DFT results

Crystal  Symmetry  Method  Result
MgTa2H4  C2/m  DFT-r2SCAN  magnetic moment 0.00 μB per atom
MnRb₃Br₅  No. 63  r2SCAN+rVV10  density 4.02 g/cm³; energy above competing phases 66 meV/atom; cohesive energy 3.17 eV/atom
AlTi₃Hf₂  No. 187  DFT-r2SCAN  largest atomic moment 0.67 μB; magnetisation 0.08 T; size of the spin polarisation at Fermi level 19 %
TiMg₂C₂  No. 164  DFT-r2SCAN  magnetic moment 0.00 μB per atom
MoTl₄O₅  No. 161  DFT-r2SCAN  magnetic moment 0.00 μB per atom
AlPtLu  No. 62  DFT-r2SCAN  ratio of the density of states at the Fermi level to its mean on the fuller side 0.86; mean density of states on the fuller side 0.45 per eV per atom
Fe₂LaNaO₆  No. 225  DFT-r2SCAN  largest atomic moment 3.05 μB; magnetisation 0.82 T; size of the spin polarisation at Fermi level 4 %; lead of parallel spins over the best other order 13 meV per magnetic atom
CrVBO7  P1  r2SCAN+U  formation energy -2.03 eV per atom
antiperovskite Ca3SnO  Pm-3m  DFT-HSE06  computed least direct gap 0.37 eV
Fe₁₀Zr₁₀Si₁₀H₉  No. 81  DFT-PBEsol  volume 11.8 Å³ per atom
aragonite-type LaBO₃  -  DFT-PBE  bulk modulus 101 GPa
Rh₄EuSbAs₂  No. 123  DFT-r2SCAN  shear modulus 45 GPa; Young's modulus 118 GPa
ThCr2Si2-type Ru₂BaAs₂  -  DFT-r2SCAN  volume 21.5 Å³ per atom
B₂C  No. 123  DFT-HSE06  computed least direct gap 2.72 eV
VNiO₃  No. 2  DFT-r2SCAN  volume 9.7 Å³ per atom
BaNaP  No. 189  LAK  computed least direct gap 1.48 eV
AgBaO₂  No. 123  the RPA on formation and cohesion (on PBE's orbitals)  formation energy by the RPA -1.56 eV per atom; cohesive energy by the RPA 3.89 eV per atom
Ga₂AuMg  No. 194  DFT-r2SCAN  formation energy -0.19 eV per atom
K2TlFe3O6  C2/m  DFT-HSE06  computed least direct gap 2.62 eV
Ti₂N₂ICl  No. 25  rev-vdW-DF2  magnetic moment 0.00 μB per atom
TlAsTe2  R-3m  r2SCAN+rVV10  bulk modulus 39 GPa
Fe₂As₂O₇  No. 1  DFT-r2SCAN  magnetic moment 0.00 μB per atom
Ni₂LaP₄  No. 139  DFT-r2SCAN  formation energy -0.82 eV per atom
Li4Pt2AlPb  I-42d  DFT-r2SCAN  volume 15.2 Å³ per atom